Task: estimate the HSE06 hybrid DFT result for orthorhombic Li$_{2}$SOH$_{2}$ [Pmn2$_{1}$, orthorhombic].
Answer: calculated band gap E$_{g}$ 4.58 eV

Task: estimate the r2SCAN meta-GGA result for FeNbF6 [Fm-3m] (spins alternating (311) planes).
Answer: calculated band gap E$_{g}$ 0.00 eV

Q: What does HISS give for MnNi2Al4 [R-3m]?
A: The calculated band gap E$_{g}$ is 0.00 eV.

Q: What does HISS+SOC give for Ti5Ga3 [Cmmm]?
A: The calculated band gap E$_{g}$ is 0.00 eV.

Task: estimate the DFT (PBEsol) result for rhombohedral In$_{2}$AlB$_{2}$N$_{5}$ [R3m, rhombohedral].
Answer: calculated band gap E$_{g}$ 0.62 eV

Task: estimate the WC result for Sn3Te [P4/mmm].
Answer: calculated band gap E$_{g}$ 0.00 eV

Task: estimate the HSE06 hybrid DFT result for triclinic MgPb$_{3}$TeS$_{2}$Se [P1, triclinic] (at 0.5 GPa).
Answer: calculated band gap E$_{g}$ 1.04 eV

Task: estimate the HSE06 hybrid DFT result for rhombohedral TiSi$_{4}$C$_{5}$ [R3m, rhombohedral].
Answer: calculated band gap E$_{g}$ 1.76 eV